Computed values

In3AlAsSb3 [P3m1] by r2SCAN (remark: without LO-TO splitting) -> top optical phonon 312 cm-1
Cd5S2Se3 [R3m] by PBEsol0+SOC -> calculated band gap 2.0 eV
ZrHf2C2 [Immm] by HSE06 -> calculated band gap 0.0 eV
TaOsFeZn [Imm2] by PBEsol+DMFT -> largest lasting moment of a d shell in the paramagnet 0.696 μB, largest instantaneous moment of a d shell 1.846 μB, mass enhancement of the quasiparticles 1.535
SiGeN2O [P1], -0.75% biaxial strain in the (001) plane by HSE06 -> lowest optical phonon at the zone centre (negative if imaginary) 152.5 cm⁻¹
Cs2PdBr4 (cesium tetrabromopalladate(II)) [I4/mmm] by PBEsol -> lowest optical phonon at the zone centre (negative if imaginary) 23.71 cm⁻¹, mean electronic relative permittivity 2.994, long-wavelength refractive index (mean over directions) 1.730
ZrTiSi [I4/mmm], +1.2% biaxial strain in the (001) plane by v2-sregTM -> calculated band gap 0.0 eV
GaBrI2 [P-1], at 8 GPa by HSE06+D3 -> lowest optical phonon at the zone centre (negative if imaginary) 44.73 cm⁻¹
Al3GaSnSb2Te [Cm] by r2SCAN -> hole mass (harmonic mean over directions) 0.196 m_e, highest zone-centre vibration of the computed cell 333.9 cm⁻¹, energy of mixing from Ga4SnSb2Te and Al4SnSb2Te in the I-42m structure 0.691 meV/atom
TiPtRhZn [I-4m2] by LDA (remark: doubtful: it includes the strain energy of another functional's geometry) -> energy of formation -0.8 eV/atom
Sc3TaO [Pm-3m] by SCAN+rVV10 -> volume 17 Å³/atom
LiBSe2 [I-42d], at 3 GPa by PBEsol -> volume 17 Å³/atom